Computed values

Ac2OsO6 [#14]; DFT-r2SCAN; electron effective mass 10.00 m0
Rb2LiScBr6 [Fm-3m]; r²SCAN+rVV10; electron effective mass 3.00 m0
Sr2MnS3 [#62]; DFT-r2SCAN; electron effective mass 0.80 m0
SrMgGe2O6 [C2/c]; DFT-r2SCAN; electron effective mass 0.41 m0
BaBiO2I [#63]; DFT-r2SCAN; electron effective mass 0.64 m0
PtScF7 [#14]; DFT-r2SCAN; electron effective mass 4.80 m0
HgAlCl4 [#2]; r²SCAN+rVV10; electron effective mass 1.80 m0
Sr2MnNbO6 [#15]; r²SCAN+U; electron effective mass 1.20 m0
C15H9N [#43]; r²SCAN+rVV10; electron effective mass 1.50 m0
KMnInBr4 [#11]; r²SCAN+U+rVV10; electron effective mass 0.97 m0
RbPbAsO4 [#11]; DFT-r2SCAN; electron effective mass 0.86 m0
BiGaF6 [#148]; DFT-r2SCAN; electron effective mass 0.79 m0